Calculations on S3Sb4Se3 (P2_1/m) (+0.5% (001) biaxial strain) with PET-MAD-S 1.6+D3(BJ) (machine-learned potential) yield an energy relative to the unstrained cell of 0.271 meV/atom and a mean in-plane stress, positive in tension of 0.329 GPa. With PET-OMat-S (machine-learned potential), we obtain for CoNi3Si8 (Pmmm) (-0.75% (001) biaxial strain) an energy relative to the unstrained cell of 0.999 meV/atom and a mean in-plane stress, positive in tension of -1.638 GPa. Calculations on a sheet of WSe2 (tungsten(IV) selenide) (in-plane ε_xx = ε_yy = +2%) with GFN1-xTB (tight binding) yield an energy relative to the unstrained cell of 9.294 meV/atom and a mean in-plane stress, positive in tension of 2.288 N/m. With PBE, we obtain for a sheet of GeO4Sn (uniaxial Δa/a_0 = +1.6%, with a the shortest lattice vector) an energy relative to the unstrained cell of 2.326 meV/atom and a uniaxial stress, positive in tension of 1.830 N/m. Calculations on hexagonal boron nitride (+2.25% [1-100]/[11-20] shear strain) with rev-vdW-DF2 yield an energy relative to the unstrained cell of 4.827 meV/atom and a shear stress of 7.695 GPa. With MACE-MPA-0 (machine-learned potential), we obtain for RbCl (rubidium chloride) (Pm-3m) (+1.2% (110) biaxial strain) an energy relative to the unstrained cell of 0.783 meV/atom and a mean in-plane stress, positive in tension of 0.321 GPa. With PBE+D3(BJ), we obtain for S3SeSn2 (Cm) (-0.75% (100) biaxial strain) an energy relative to the unstrained cell of 1.136 meV/atom and a mean in-plane stress, positive in tension of -1.055 GPa. With PET-OMAD-S (machine-learned potential), we obtain for ZnSnO3 (zinc tin trioxide) (R32) (+2.4% (0001) biaxial strain) an energy relative to the unstrained cell of 12.65 meV/atom and a mean in-plane stress, positive in tension of 7.095 GPa. With PBE, we obtain for TaN (tantalum(III) nitride) (I4_1md) (-1% (110) biaxial strain) an energy relative to the unstrained cell of 5.123 meV/atom and a mean in-plane stress, positive in tension of -7.670 GPa. With MACE-MPA-0 (machine-learned potential), we obtain for Al2Cu5Ni (R-3m) (-1% (11-20) biaxial strain) an energy relative to the unstrained cell of 2.241 meV/atom and a mean in-plane stress, positive in tension of -2.998 GPa. With r²SCAN, we obtain for Hf2O8TiV (Cm) (under biaxial strain of +2% in the (100) plane, other dimensions fixed) (remark: doubtful) an energy relative to the unstrained cell of 12.24 meV/atom. With PET-OMat-S (machine-learned potential), we obtain for a sheet of BiGe2S5Sb (in-plane ε_xx = ε_yy = +1.5%) an energy relative to the unstrained cell of 3.059 meV/atom and a mean in-plane stress, positive in tension of 2.140 N/m. Calculations on SSeSn4Te2 (P2/m) (+3% (001) biaxial strain) with r²SCAN yield an energy relative to the unstrained cell of 10.42 meV/atom and a mean in-plane stress, positive in tension of 1.986 GPa. With PBEsol, we obtain for Ge2STe (Cm) (+1% (001) biaxial strain) an energy relative to the unstrained cell of 0.901 meV/atom and a mean in-plane stress, positive in tension of 0.742 GPa. With GFN1-xTB (tight binding), we obtain for face-centered cubic palladium (under biaxial strain of -3% in the (001) plane, other dimensions fixed) an energy relative to the unstrained cell of 27.04 meV/atom and a mean in-plane stress, positive in tension of -10.59 GPa. Calculations on CdLi2S4Si (I-4) (under uniaxial strain of -1% in the [001] direction) with r²SCAN yield an energy relative to the unstrained cell of 0.184 meV/atom and a uniaxial stress, positive in tension of -0.264 GPa. Calculations on C4NbTa3 (I4/mmm) (under uniaxial strain of -1.5% in the [100] direction) with PET-MAD-S 1.6 (machine-learned potential) yield an energy relative to the unstrained cell of 5.024 meV/atom and a uniaxial stress, positive in tension of -9.742 GPa. Calculations on GaInO6Zn3 (R3m) (+1.2% (0001) biaxial strain) with PBEsol yield an energy relative to the unstrained cell of 2.638 meV/atom and a mean in-plane stress, positive in tension of 2.980 GPa. Calculations on CdSSeZn (P3m1) (under biaxial strain of +2.4% in the (0001) plane, other dimensions fixed) with SevenNet-0 (machine-learned potential) yield an energy relative to the unstrained cell of 10.05 meV/atom and a mean in-plane stress, positive in tension of 2.553 GPa. With PBE+D3, we obtain for Sb2Te3 (antimony tritelluride) (R-3m) (under uniaxial strain of +4.5% in the [11-20] direction) an energy relative to the unstrained cell of 10.55 meV/atom and a uniaxial stress, positive in tension of 2.260 GPa. With PBEsol, we obtain for Al2Cu (P-3m1) (under biaxial strain of +2% in the (0001) plane, other dimensions fixed) (remark: doubtful) an energy relative to the unstrained cell of 7.648 meV/atom. Calculations on titanium(IV) oxide-II (-1.5% (100) biaxial strain) with MACE-MPA-0 (machine-learned potential) yield an energy relative to the unstrained cell of 4.234 meV/atom and a mean in-plane stress, positive in tension of -4.334 GPa. Calculations on Si4TiV (P2/c) (under uniaxial strain of +1% in the [100] direction) with CHGNet 0.3.0 (machine-learned potential) yield an energy relative to the unstrained cell of 0.238 meV/atom and a uniaxial stress, positive in tension of 0.589 GPa. With SevenNet-0 (machine-learned potential), we obtain for LaAlSi (I41md) (+1.2% biaxial strain in the (001) plane) an energy relative to the unstrained cell of 2.143 meV/atom and a mean in-plane stress, positive in tension of 1.202 GPa. Calculations on CdO2Zn (P3m1) (+0.75% (0001) biaxial strain) with PET-OMat-S (machine-learned potential) yield an energy relative to the unstrained cell of 0.745 meV/atom and a mean in-plane stress, positive in tension of 1.068 GPa. With PET-OMat-S (machine-learned potential), we obtain for AsGaIn2Sb2 (Pmn2_1) (under uniaxial strain of -1.2% in the [100] direction) an energy relative to the unstrained cell of 0.796 meV/atom and a uniaxial stress, positive in tension of -0.684 GPa. With CHGNet 0.3.0+D3(BJ) (machine-learned potential), we obtain for rhombohedral barium titanium oxide (R3m) (under uniaxial strain of -1.6% in the [0001] direction) an energy relative to the unstrained cell of 2.287 meV/atom and a uniaxial stress, positive in tension of -3.439 GPa. Calculations on Bi2Te3 (dibismuth tritelluride) (R-3m) (under biaxial strain of +2% in the (0001) plane, other dimensions fixed) with PBE+D3(BJ) yield an energy relative to the unstrained cell of 6.972 meV/atom and a mean in-plane stress, positive in tension of 1.721 GPa. Calculations on HfMoN2 (P3m1) (-1.6% (0001) biaxial strain) with MACE-MPA-0 (machine-learned potential) yield an energy relative to the unstrained cell of 7.558 meV/atom and a mean in-plane stress, positive in tension of -7.205 GPa. With Tersoff (force field), we obtain for GeSi2 (Cm) (under uniaxial strain of +0.8% in the [010] direction) an energy relative to the unstrained cell of 0.529 meV/atom and a uniaxial stress, positive in tension of 0.940 GPa. With EAM (force field), we obtain for TaMo6 (Fmmm) (+1% uniaxial strain along [010]) an energy relative to the unstrained cell of 1.472 meV/atom and a uniaxial stress, positive in tension of 2.974 GPa. With PET-OMAD-S (machine-learned potential), we obtain for Ag3Cu3Sn2 (Pmm2) (+1.5% biaxial strain in the (001) plane) an energy relative to the unstrained cell of 1.976 meV/atom and a mean in-plane stress, positive in tension of 1.324 GPa.